Calculated properties

When HfZrSnS3Se3 (Cm, monoclinic) is calculated with r2SCAN+D3(BJ), the mean distance from the Sn site to its 6 nearest neighbours is 2.643 Å.
We ran rev-vdW-DF2 on VSnSe4 (C2/m) and found that its mean distance from the Sn site to its 6 nearest neighbours is 2.756 Å.
We ran r2SCAN+rVV10 on SnTaSe4 (C2/m, monoclinic) and found that its mean distance from the Sn site to its 6 nearest neighbours is 2.750 Å.
When Sn2InTe4 (P2/m, monoclinic) is calculated with r2SCAN, the mean distance from the Sn site to its 6 nearest neighbours is 3.083 Å.
We ran HSE06 on Y2Ag2ZrSnS8 (C2/m) and found that its mean distance from the Sn site to its 6 nearest neighbours is 2.588 Å.